polar orthorhombic (Pca21) ZrO2 with Sr on 6.25% of the cation sites and W on 6.25% of the cation sites, stress-free, one quasi-random Zr28Sr2W2O64 cell by HSE06 on r2SCAN+rVV10 geometries (remark: not checked against measurements) => calculated band-gap energy (counting any defect levels) 4.04 eV
C1 Mo2 [Pbcn, #60], substitutional bismuth on the carbon site, rich limits set by the pure elements or spontaneous vacancies, ignoring other compounds by DFT-r2SCAN (remark: not checked against measurements) => Bi impurity formation energy in the Mo-rich limit, referenced to bulk Bi 8.42 eV, Bi impurity formation energy in the C-rich limit, referenced to bulk Bi 8.93 eV
a-InGaZnO (In:Ga:Zn = 2:1:3), O atom (bonded to 3 In and 1 Ga; 2.83 Å from the defect) at an O vacancy holding one H (charge -1; as H on metal; the missing O was bonded to 2 In, 1 Ga and 1 Zn; nearest metals In at 2.0 Å, In at 2.2 Å, Zn at 2.5 Å, Ga at 3.0 Å and Zn at 3.1 Å) by DFT-r2SCAN (remark: not checked against measurements; a learned potential made the glass; metals trap two of the electrons, and in HSE06 such forms are almost never as stable as charge +1; without the cell's charged background, about 0.2 eV higher per unit of positive charge; with the core hole its sign may differ) => initial-state ΔBE(O 1s) vs. the O mean in the defect-free film -0.13 eV, initial-state oxygen 1s core-electron binding energy minus that of the same atom without the defect -0.07 eV
aqueous Si-Cl bond breaking on post-halogen-etch Si (Si(SiH3)3-Cl cluster) with HF as the attacking species, 1 further explicit water, etchant at 1 mol/L, associative path by ωB97M-V/SMD//B3LYP-D4 (remark: this method missed its lab check) => activation free energy at 25 °C (largest rise from the reactants or any earlier minimum) 42.2 kJ/mol, log10(k_Eyring/s⁻¹) per bond at 25 °C with 1 mol/L etchant 5.4, base-10 logarithm of the second-order rate constant per bond in L/(mol·s) from the Eyring equation at 25 °C and infinite dilution 5.4
first TS of the aqueous Sn(OH)2F-OSn(OH)3 + H3PO4 reaction (Sn-O bond breaking, cluster model of SnO2), 3 further explicit waters, etchant at 1 mol/L, a path on which the metal first binds the new group; at this point: Sn-O forms and H transfer by B3LYP-D4/C-PCM => Sn–O(leaving group) distance 2.122 Å, magnitude of the imaginary wavenumber 70 cm⁻¹, forming Sn–O bond distance 3.026 Å, ∠(incoming group···central atom–leaving group) 76 degrees
HfO2 [Pca21], Sc on Hf's site next to Zr on Hf's site, charge 0, spin 1/2, about C1 symmetry, nucleus: O with 3 Hf at 2.04 to 2.16 Å, 2.74 Å from the atom with the most spin by DD-PBE0 on HSE06 geometries (remark: the electron may be partly the host's own) => isotropic ¹⁷O hyperfine constant A_iso -4.95 MHz, ¹⁷O dipolar hyperfine coupling T (A∥ = a_iso + 2T) -5.02 MHz, e²qQ/h for ¹⁷O 2.33 MHz, spin-up minus spin-down electron count in the atom's Voronoi cell 0.027 electrons
a 3-atom W cluster on Si(100)-(2×1), with one Cl on each dimer atom, lowest form found, including any reaction with the surface by r2SCAN+rVV10 (remark: this method missed its lab check; it reacts with the surface, and a lower structure may well be missing) => E/atom above the bulk metal 2.08 eV, per-atom atomisation energy of the adsorbed cluster into gas-phase atoms, leaving the clean slab 6.27 eV
Ge-Ge bond of the germanium cluster model GeH(OH)2-GeH3 undergoing oxidation by H2O2 plus HCl in aqueous solution, 3 further explicit waters, etchant at 1 mol/L, its parts already together, multistep oxidation by ωB97M-V/C-PCM//B3LYP-D4 (remark: this method missed its lab check; probably too high, as this functional overestimates saddles with a long O-O bond) => free energy of the second transition state (Ge–O bond forming, Ge–Ge and O–O bonds breaking, hydrogen transfer) with respect to the isolated reactants at 25 °C 140.4 kJ/mol
wurtzite AlN [P63mc], Sc on Al's site next to Zr on Al's site, charge 0, spin 1/2, about C1 symmetry, nucleus: Zr with 4 N at 2.04 to 2.12 Å, part of the defect and with the most spin by DD-PBE0 on HSE06 geometries (remark: hardly checked against measurements for such a metal; the orbital term is left out, and may be large; the isotropic part lacks core polarization) => ⁹¹Zr anisotropic hyperfine coupling constant b (A∥ = a + 2b) -26.4 MHz
a shorted capacitor of polar (Pca21) Hf0.5Zr0.5O2 (001) between Mo(110) electrodes, 8 cation planes thick, ordered alloy, bcc Mo strained to fit the film, abrupt single-domain model, polarization counted from cubic fluorite, with Zn in place of all the outermost cations and 1 O removed for each outermost cation at its top interface, polarized toward the top interface by PBEsol with a finer k-mesh on r2SCAN+rVV10 geometries (remark: the same calculation in HSE06 missed its lab check; the film became distorted at an interface) => electron Schottky barrier height with polarization pointing away from the interface 1.41 eV, n-type Schottky barrier with polarisation pointing towards the interface 1.45 eV, p-type Schottky barrier with polarisation pointing away from the interface 2.59 eV, hole Schottky barrier height with polarization pointing toward the interface 2.55 eV
clean α-Al2O3(0001), Cl atom (in C2H6ClSi; bonded to Si) of reacted SiMe2Cl2 (split into C2H6ClSi (on O) and Cl (on Al)), coverage 0.73 per nm² by HSE06 ΔSCF on r2SCAN+rVV10 geometries (remark: not checked against measurements; other products may be lower) => core-level Cl 2p3/2 binding-energy shift (relative to Cl bonded to Si in gaseous SiMe2Cl2) -1.56 eV
low-density non-crystalline InGaZnO4 (mass density 5.53 g/cm³), O atom (of a hydroxyl; neighbours In at 2.09 Å (which has 5 O), In at 2.18 Å (5 O); H at 0.968 Å; 0.97 Å from the defect) at interstitial H (charge +1; as a hydroxyl; nearest metals In at 2.5 Å, In at 2.6 Å, Ga at 2.9 Å, In at 3.2 Å and In at 3.5 Å), 1 eV broadening, energy scale calibrated to ZnO's measured peak by r2SCAN with a full core hole (remark: such values missed their lab check; a learned potential made the glass) => E_onset (O K-edge, σ = 0.25 Mb) 533.12 eV, O K-edge XAS intensity-weighted average energy (IWAE, 528–548 eV) 539.17 eV, location of the 1st of 3 maxima in the O K-edge absorption cross-section 535.6 eV, position of the 2nd of 3 oxygen K-edge absorption peaks 538.7 eV, hν at O K-edge XAS peak 3 of 3 541.9 eV
Ti3SiC2 [P63/mmc], Li migration by the interstitial mechanism by DFT-r2SCAN (remark: not checked against measurements) => migration barrier within the (001) plane 0.30 eV, Em (3D), upper bound 4.27 eV, transition-state solution energy of Li, highest saddle, vs. elemental bulk Li 1.57 eV
the reaction HCN* → CN* + H* on Si-terminated Mo3Si(110) precovered with 17.7 Si per nm², 1.35 nm² cell by harmonic transition-state theory on RPBE//rev-vdW-DF2 (remark: the surface itself rearranges; the search may have missed a lower arrangement of the layer; the saddle is mainly another motion than the bond's breaking) => log10 of the forward rate constant in s⁻¹ at 200 °C 2.7, log10 of the forward rate constant in s⁻¹ at 300 °C 4.9, log10 of the forward rate constant in s⁻¹ at 400 °C 6.4, log10 of the probability of reaction per surface impingement from the gas at 300 °C -7.3
the gas-phase ligand exchange TaH3(CH3O)2 + AlH3 → TaH4(CH3O) + AlH2(CH3O) by ωB97X-D3(BJ) => reacting Ta-O bond length in reactant 1 1.86 Å, Mayer's bond order for the reacting tantalum-oxygen bond in the first-listed reactant 1.14, atomic charge of Ta in the first reactant from Hirshfeld population analysis 0.59 e, length of the aluminum–hydrogen bond that reacts in the second reactant 1.59 Å, second-reactant Mayer bond order for the Al–H bond that undergoes reaction 0.95, Hirshfeld charge of the aluminum atom in the second reactant 0.49 e
Ni2 Si1 [Pnma, #62], argon diffusing interstitially, at rest Ar takes a site of Si and pushes that atom out, in the fastest direction, along [010], under 1 bar of Ar, as if the solution stayed dilute and no compound formed by RPBE + harmonic transition-state theory on rescaled r2SCAN geometries and vibrations (remark: not checked against measurements; the whole cell distorts with the interstitial, so it may depend much on the cell's size; the small cell strains the interstitial, raising its energy; the small cell strains the saddle, raising its energy; one hop wasn't confirmed by a DFT saddle, so a barrier may be higher; a lower path may have been missed; reaching this path from the most stable site may cost more) => log₁₀ of the permeability Φ (atoms m⁻¹ s⁻¹) at 100 °C -138.7, log₁₀ of the permeability Φ (atoms m⁻¹ s⁻¹) at 400 °C -70.2, log₁₀ of the permeability Φ (atoms m⁻¹ s⁻¹) at 800 °C -38.4